First-principles data

AM05 predicts that monoclinic Al5 As1 P4 (Cm) has a hole mass (harmonic mean over directions) of 0.355 m_e.
PBE gives rhombohedral Ga2 O6 Zn3 (R3m) a hole mass (harmonic mean over directions) of 1.035 m_e.
PBE predicts that ScBi2FeO6 (R3) has a hole mass (harmonic mean over directions) of 3.356 m_e and a largest spin moment on one atom of 3.928 μB.
PBE gives chalcopyrite-type zinc germanium phosphide (-2% biaxial strain in the (001) plane) a hole mass (harmonic mean over directions) of 0.185 m_e, an energy relative to the unstrained cell of 6.795 meV/atom and a mean in-plane stress, positive in tension of -2.658 GPa. Experimentally, unstrained ZnGeP2 (I-42d) has a hole mass of 0.5 m_e (260 to 430 K, transport).
mBJ predicts that Pb2HfTiO6 (Pmm2) (remark: doubtful) has a hole mass (harmonic mean over directions) of 0.624 m_e.
r2SCAN gives pre-perovskite PbTiO3 (I4/m) (+2% biaxial strain in the (110) plane) a hole mass (harmonic mean over directions) of 1.095 m_e.
LDA gives Li2SrNb2O7 (I4/mmm) (+0.5% uniaxial strain along [001]) a hole mass (harmonic mean over directions) of 1.671 m_e.
PBEsol gives monoclinic Hf1 O8 Si1 Zr2 (C2/m) (-2% uniaxial strain along [100]) a hole mass (harmonic mean over directions) of 2.651 m_e, an energy relative to the unstrained cell of 2.144 meV/atom and a uniaxial stress, positive in tension of -2.825 GPa.
LDA predicts that BaSrZr2O6 (Amm2) has a hole mass (harmonic mean over directions) of 1.262 m_e.
GLLB-SC gives monoclinic Cd2 S1 Se1 (Cm) (+4.5% shear strain between [100] and [010]) a hole mass (harmonic mean over directions) of 0.373 m_e.
r²SCAN+D3(BJ) gives SnO2 (P3121) (remark: doubtful) a hole mass (harmonic mean over directions) of 3.405 m_e.
PBE gives rhombohedral Ge1 Os4 Si3 (R3) (-1.5% biaxial strain in the (11-20) plane) (remark: doubtful) a hole mass (harmonic mean over directions) of 1.302 m_e.